First-principles data

compound & symmetry & method & result \\
\hline
ScLu₂Li₃Se₆ & P3̄1m, No. 162 & r2SCAN & lowest zone-center optical phonon frequency (negative if imaginary) 71.38 1/cm; mean high-frequency relative permittivity 6.577; polarization-averaged long-wavelength refractive index 2.565; Δn (ne − no) -0.297 \\
K₂TeSe₃ & Cc, No. 9 & PBEsol & avg. 1NN shell distance (Se site) 2.548 Å \\